| Crystal | Symmetry | System | Functional | E(compound) − E(competing-phase mixture) in DFT-PBE [meV/atom] |
|---|---|---|---|---|
| BiPbTe | P3m1 | compare: mixture | PBE against the same mixture | 283 |
| InCdNi3S2 | R-3m | compare: mixture | PBE against the same mixture | 6 |
| Ga2CoY | Cmcm | compare: mixture | PBE against the same mixture | -36 |